First-principles data

Formula  Space group  System  Functional  Remark  Result
monoclinic hafnium oxide  -  pair made of a Zr atom occupying a Hf lattice site and a Ba atom occupying a Hf lattice site, charge -1, spin 1/2, about C1 symmetry, nucleus: O with 1 O at 2.04 Å and 4 Hf at 2.12 to 2.74 Å, with the most spin  r2SCAN on HSE06 geometries  this charge is never the stable one  ¹⁷O quadrupolar coupling constant CQ -6.98 MHz; ∫(ρ↑ − ρ↓) dV over the atom's Voronoi cell 0.499 electrons
HfZrO₄ (HZO)  Pc  pair made of a W atom occupying a Hf lattice site and an Al atom occupying a Hf lattice site, polar orthorhombic phase, Hf and Zr in alternate (001) planes, charge -2, spin 3/2, about C1 symmetry, nucleus: O with 1 Zr at 2.11 Å, 1 W at 2.13 Å and 1 Hf at 2.14 Å, 2.13 Å from the atom with the most spin  DD-PBE0 on HSE06 geometries  the sign means little, as η is near 1  ¹⁷O quadrupolar coupling constant CQ -2.09 MHz
theta-alumina  -  pair made of an O-site vacancy and a Hf atom occupying an Al lattice site, charge 0, spin 1/2, on the Al site with 6 O at a mean 1.93 Å and the O site with 3 Al at a mean 1.79 Å, about Cs symmetry, nucleus: O with 2 Al at 1.75 to 1.89 Å and 1 Hf at 2.07 Å, 2.07 Å from the atom with the most spin, mean of 2 alike  DD-PBE0 on HSE06 geometries  the sign means little, as η is near 1  ¹⁷O quadrupolar coupling constant CQ -2.37 MHz
monoclinic ZrO2  P21/c  Al on Zr's site next to Si on Zr's site, charge 0, spin 1/2, about C1 symmetry, nucleus: O with 1 O at 2.12 Å and 3 Zr at 2.16 to 2.22 Å, with the most spin  r2SCAN on HSE06 geometries  a lower, rearranged state exists  ¹⁷O quadrupolar coupling constant CQ -7.43 MHz; ∫(ρ↑ − ρ↓) dV over the atom's Voronoi cell 0.538 electrons